First-principles data

Within OFR2, TaW2MoP4 (Amm2) is found to have an E_form of -0.61 eV atom⁻¹.
Within DFT-HSE06, tetragonal CuNiZn2 (P4/mmm) is found to have an E_form of -0.17 eV atom⁻¹.
Within DFT-r2SCAN, half-Heusler TiIrSb (F-43m) is found to have an E_form of -0.96 eV atom⁻¹.
cubic PdGaSn (F-43m) was studied in PET-OMAD-S (machine-learned potential), where its E_form equals -0.44 eV atom⁻¹.
BaPtSnSi2 (I4mm) was studied in optB86b-vdW, where its E_form equals -0.64 eV atom⁻¹.
trigonal K6O2S (P-31m) was studied in DFT-r2SCAN, where its E_form equals -1.14 eV atom⁻¹.
Within DFT-HSE06, cubic V6AlSn (Pm-3) (remark: doubtful: it includes the strain energy of another functional's geometry) is found to have an E_form of -0.13 eV atom⁻¹.
Within MACE-MPA-0 (machine-learned potential), orthorhombic Ba2PdO4 (Cmmm) is found to have an E_form of -1.77 eV atom⁻¹.
Within DFT-r2SCAN, wurtzite BeTe (P63mc) is found to have an E_form of -0.46 eV atom⁻¹.
orthorhombic Li3SbSe2Te2 (Cmm2) was studied in DFT-r2SCAN, where its E_form equals -0.72 eV atom⁻¹.
Within DFT-HSE06, orthorhombic MgScTiCSn (Pmmm) is found to have an E_form of -0.53 eV atom⁻¹.
Within DFT-PBEsol, rhombohedral Pt3Se8 (R-3) is found to have an E_form of -0.24 eV atom⁻¹.
Within DFT-r2SCAN, trigonal Ta3VW2C3 (P3m1) is found to have an E_form of -0.46 eV atom⁻¹.
Within DFT-HSE06, ScRhAg2 (I4/mmm) (remark: doubtful: it includes the strain energy of another functional's geometry) is found to have an E_form of -0.47 eV atom⁻¹.
Within DFT-PBEsol, monoclinic Sb4O2S2TeSe (Cm) (remark: doubtful: it includes the strain energy of another functional's geometry) is found to have an E_form of -0.53 eV atom⁻¹.
monoclinic Sr2ScIn3O8 (Cm) was studied in DFT-PBEsol, where its E_form equals -2.35 eV atom⁻¹.
Within WC, tetragonal ordered Sr0.5Ca0.5MoO4 (I-4) (remark: doubtful: it includes the strain energy of another functional's geometry) is found to have an E_form of -2.60 eV atom⁻¹.
Y4Ir2AgAuC2 (I4/mmm) was studied in DFT-r2SCAN, where its E_form equals -0.75 eV atom⁻¹.
tetragonal CaIn4Zn2 (I4/mmm) was studied in DFT-r2SCAN, where its E_form equals -0.19 eV atom⁻¹.
Within rVV10, tetragonal PdNi4AlP (P4/mmm) is found to have an E_form of -0.52 eV atom⁻¹.
Within PET-OMat-S+D3(BJ) (machine-learned potential), trigonal ordered Mg0.5Zn0.5S0.25Se0.75 (P3m1) is found to have an E_form of -0.97 eV atom⁻¹.
tetragonal Ba2CuTeO6 (I4/mmm) was studied in DFT (LDA) (remark: doubtful: it includes the strain energy of another functional's geometry), where its E_form equals -2.16 eV atom⁻¹.
Within DFT-PBEsol, monoclinic KRbLaYS4 (P2/m) is found to have an E_form of -1.91 eV atom⁻¹.
Within BEEF-vdW, ScTiZn (P4/nmm) is found to have an E_form of -0.18 eV atom⁻¹.
rhombohedral ordered Mg0.25Cd0.5Zn0.25Te (R3m) was studied in GAM, where its E_form equals -0.38 eV atom⁻¹.
Mg3Zn2S5 (R3m) was studied in r2SCAN+D3(BJ)-ATM (remark: doubtful: it includes the strain energy of another functional's geometry), where its E_form equals -1.42 eV atom⁻¹.
Within r2SCAN-L, tetragonal Y4RuCu3 (P4/mmm) is found to have an E_form of -0.29 eV atom⁻¹.
La2Zn3Cd (P-6m2) was studied in DFT-HSE06, where its E_form equals -0.36 eV atom⁻¹.
Within MACE-MPA-0 (machine-learned potential), tetragonal Pb2BiNbO6 (P4/mmm) is found to have an E_form of -1.59 eV atom⁻¹.
Hf2TaNbGe2 (Immm) was studied in vdW-DF-cx, where its E_form equals -0.63 eV atom⁻¹.
rhombohedral ordered In0.6Ga0.4As0.4P0.6 (R3m) was studied in r2SCAN+SOC, where its E_form equals -0.38 eV atom⁻¹.
monoclinic CaCdZnO3 (P21/m) was studied in DFT-PBEsol, where its E_form equals -1.81 eV atom⁻¹.